Calculated properties

crystal, space group, case, theory, remark, result
ruthenium, "P6_3/mmc, no. 194", In replacing Ru at the peak of the γ-surface path for a 1/3[-12-10] displacement on (10-10), r²SCAN, not checked against measurements, "ΔE_seg (site adjacent to the fault plane, nearest position, negative = segregation favored) -0.744 eV"
aqueous reaction H3PO4 + [SiF3(OB(OH)3)]⁻ → SiF3(OP(O)(OH)2) + [B(OH)4]⁻, -, "undissociated molecules at 1 mol/L in pure water, no explicit solvent", PBE0-D3(BJ)/SMD//B3LYP-D4, checked against only a few measurements, ΔG_rxn at 25 °C 49.8 kJ mol⁻¹
β-Si3N4(0001) with 6.0 Si-H and 6.0 NH per nm², -, "band of the Si-H stretch of SiH bonded to three N (9 modes per cell), 1.5 nm² cell", rev-vdW-DF2, not checked against measurements, "infrared intensity I_⊥ (per cell, field perpendicular to the surface plane) 290 km/mol"
Si dangling bond backed by two C and one N near the nitrided SiO2/4H-SiC(11-20) interface, -, "0.6 Å into the 4H-SiC from interface 1, total charge 0, reaction: Si• + NH3 → Si-NH2 + H", HSE, one path at one site in one model; the bonds that change differ from those named; not checked against measurements, "initial-state energy on the reaction path, measured from the bare neutral dangling bond and isolated NH3 -0.44 eV; TS energy referenced to the separated reactants, neutral dangling bond and gas-phase NH3 0.93 eV; energy of the reaction-path end point relative to the neutral dangling bond and NH3 at infinite separation 0.68 eV"
α-alumina, -, "point defect Fe_Al, net spin 4 μB at charge +1 and 5 μB at charge 0, in a metastable form at charge +1", DD-r²SCAN, such values missed their lab check, "E_rel (q = +1, from the q = 0 geometry) 1.07 eV; Huang–Rhys factor in charge state +1, starting from the geometry of charge state 0 15; effective phonon energy at charge +1, +1/0 configuration coordinate 59 meV; E_rel (q = 0, from the q = +1 geometry) 1.35 eV; Huang–Rhys factor in charge state 0, starting from the geometry of charge state +1 18; effective phonon energy at charge 0, +1/0 configuration coordinate 65 meV"
a shorted capacitor of polar (Pca21) Hf0.5Zr0.5O2 (001) between Mo(110) electrodes, -, "8 cation planes thick, ordered alloy, bcc Mo strained to fit the film, abrupt single-domain model, polarization counted from cubic fluorite, with 1 O added for each outermost cation at its top interface, polarized toward the top interface", TASK on r²SCAN+rVV10 geometries, the same calculation in HSE06 missed its lab check, Φ_n (P pointing away from the interface) 1.88 eV; Schottky barrier for electrons Φ_Bn (P toward the contact) 1.88 eV; Φ_p (P pointing away from the interface) 3.46 eV; φ_Bp at the interface where P points from the film into the electrode 3.46 eV
θ-CuAl2(110) (Al-terminated) with one S_ads per cell, -, "cut with its top layer 1.35 Å above the next (Al) layer, termination variant 1, 163 Å² surface cell", r²SCAN, not checked against measurements, share of surface-reflected electrons that conserve k∥ 0.82; probability of electron reflection into another band 0.24
gaseous TiEtCl3, -, -, PBE0-D3(BJ), -, "interatomic distance between the central titanium atom and the carbon atom of the ligand 2.022 Å; interatomic distance between the central titanium atom and the chlorine atom of the ligand 2.183 Å; intrinsic atomic orbital partial charge on the central titanium 1.24 e; q_Bader(Ti), central atom 1.99 e"
aqueous cleavage of the Si-H bond of Si(SiH3)(CH3)(OH)-H (a cluster model of silicon with carbon) by OH⁻, -, "3 further explicit waters, etchant at 1 mol/L, associative path", r²SCAN-D4/SMD//B3LYP-D4, this method missed its lab check; the change with temperature is unreliable, log10 of the reaction rate per bond in 1/s from the Eyring equation at 80 °C with 1 M etchant 4.6
4H-silicon carbide, -, "O_i-O_i, 4H polytype, charge +1, spin 1/2, about Cs symmetry", PBEsol on HSE06 geometries, this charge is never the stable one, total carbon spin population 0.81 electrons; total oxygen spin population 0.08 electrons; total silicon spin population 0.11 electrons
InAl7N8, "Cm, no. 8", "point defect Sn_Al, an ordered alloy, on the 2a site with 4 N neighbours at a mean 1.91 Å, with the pure elements as reservoirs", HSE, a lower state may be missing; not checked against measurements, defect formation energy with E_F halfway between the VBM and CBM 3.62 eV; favored charge state for the Fermi level at the gap center 1 e; defect formation energy at the valence band maximum (q = +1) 1.35 eV; defect formation energy at the valence band maximum (q = -1) 9.41 eV
P21/c ZrO2 co-doped with 6.25% Nb on the cation sublattice and 3.12% N on the anion sublattice, -, "stress-free, one quasi-random Zr30Nb2O62N2 cell", GGA-PBEsol, not checked against measurements, one third of the trace of the optical dielectric tensor 5.54